Q: What does RPBE give for a (130)-oriented surface of orthorhombic Zr4GaN2 (space group Cmcm)?
A: The non-dissociative N2 adsorption energy with the RPBE functional is -1.71 eV.

Task: estimate the RPBE result for a (01-12)-oriented surface of trigonal FeCo5 (space group P-3m1).
Answer: non-dissociative N2 adsorption energy with the RPBE functional -0.15 eV

Q: What does RPBE give for the (210) surface of A15 V3Si (space group Pm-3n)?
A: The non-dissociative N2 adsorption energy with the RPBE functional is -2.32 eV.

Task: estimate the RPBE result for a (100)-oriented surface of B19 WIr.
Answer: non-dissociative N2 adsorption energy with the RPBE functional -0.41 eV

Q: What does RPBE give for a (130)-oriented surface of orthorhombic Zr3InN (space group Cmcm)?
A: The non-dissociative N2 adsorption energy with the RPBE functional is -1.50 eV.

Task: estimate the RPBE result for a (011)-oriented surface of orthorhombic Sc2Zn3Si (space group Pmc21).
Answer: non-dissociative N2 adsorption energy with the RPBE functional -0.45 eV

Task: estimate the RPBE result for a (01-18)-oriented surface of rhombohedral ordered Zr0.75Ti0.25N (space group R-3m).
Answer: non-dissociative N2 adsorption energy with the RPBE functional -0.32 eV

Task: estimate the RPBE result for a (112)-oriented surface of orthorhombic Y2Zn3Si (space group Pmc21).
Answer: non-dissociative N2 adsorption energy with the RPBE functional -0.10 eV

Task: estimate the RPBE result for a (001)-oriented surface of tetragonal Ti3Si2 (space group P4/mbm).
Answer: non-dissociative N2 adsorption energy with the RPBE functional -3.01 eV

Task: estimate the RPBE result for the (10-14) surface of Tm2GeTe (space group R-3m).
Answer: non-dissociative N2 adsorption energy with the RPBE functional -0.22 eV

Q: What does RPBE give for a (010)-oriented surface of orthorhombic TiGaSi (space group Cmcm)?
A: The non-dissociative N2 adsorption energy with the RPBE functional is -0.51 eV.

Q: What does RPBE give for a (110)-oriented surface of B2 ZrZn?
A: The non-dissociative N2 adsorption energy with the RPBE functional is -0.96 eV.